Calculated properties

Phosphorus atoms randomly occupying titanium lattice sites in titanium in P6_3/mmc (N_defects/N_sites = 12.0/100, static ions, directional average) was studied in r2SCAN + Kubo-Greenwood on PBEsol geometries (remark: not checked against measurements; the lattice partly rebuilt itself on relaxing; a cell changed shape, which a film might not allow), where its residual resistivity ρ_0 equals 184 micro-ohm cm and its specific residual resistivity of the defects ρ_0/c equals 15 μΩ cm per % of sites.
Within LDA + Kubo-Greenwood on PBEsol geometries, randomly placed interstitial B atoms in Ru in P63/mmc (3.1 per 100 lattice sites, atoms at rest, averaged over directions) (remark: not checked against measurements) is found to have a residual resistivity ρ_0 of 8.0 micro-ohm cm and a specific residual resistivity of the defects ρ_0/c of 2.6 μΩ cm per % of sites.
Within PBEsol + Kubo-Greenwood, chlorine atoms randomly occupying nitrogen lattice sites in dimolybdenum nitride in I4_1/amd (19% of N sites, equivalent to 6.2 per 100 total lattice sites, no thermal vibrations, isotropic average) (remark: not checked against measurements; the perfect host distorts too; even the perfect host changes shape in PBEsol, so it may not keep this structure; a cell changed shape, which a film might not allow; not fully relaxed) is found to have a residual resistivity ρ_0 of 115 micro-ohm cm and a specific residual resistivity of the defects ρ_0/c of 18 μΩ cm per % of sites.
Randomly located silicon vacancy defects (V_Si) in hafnium monosilicide in Pnma (12% of Si sites, equivalent to 6.2 per 100 total lattice sites, no thermal vibrations, isotropic average) was studied in PBEsol + Kubo-Greenwood (remark: not checked against measurements; spin-orbit coupling, which is left out, would probably raise it), where its residual resistivity ρ_0 equals 147 micro-ohm cm and its specific residual resistivity of the defects ρ_0/c equals 24 μΩ cm per % of sites.